First-principles data

Q: What does r²SCAN + Landauer transport give for the Ni-containing Σ7 (0001) CSL twist boundary in hcp Ru (dopant on Ru site, 2.26 dopant atoms/nm²) (remark: this method missed its lab check on pure metals' clean boundaries; the solute changed the boundary's structure; may not be converged)?
A: The specific resistance added to the clean boundary's is 0.007 fΩ m², the specific resistance is 0.635 fΩ m², the mean electron reflection probability is 51.7 % and the Landauer conductance per area is 0.8146 ×10¹⁵ S/m².

Task: estimate the LAK + Landauer transport result for Ag solute at the Ir Σ5(310)[001] STGB (fcc) (dopant on Ir site, 1.07 dopant atoms/nm²) (remark: the same calculation in r2SCAN missed its lab check on pure metals' clean boundaries; may not be converged).
Answer: specific resistance added to the clean boundary's 0 fΩ m², specific resistance 0.820 fΩ m², mean electron reflection probability 62.3 % and Landauer conductance per area 0.7596 ×10¹⁵ S/m²

Q: What does r²SCAN + Landauer transport give for N at the Σ9 (114)[1-10] symmetric tilt grain boundary in bcc W (interstitial, 2.35 solute atoms per nm²) (remark: this method missed its lab check on pure metals' clean boundaries; the functionals differ widely on the added resistance; may not be converged)?
A: The specific resistance added to the clean boundary's is 0.14 fΩ m², the specific resistance is 1.47 fΩ m², the mean electron reflection probability is 56.1 % and the Landauer conductance per area is 0.3822 ×10¹⁵ S/m².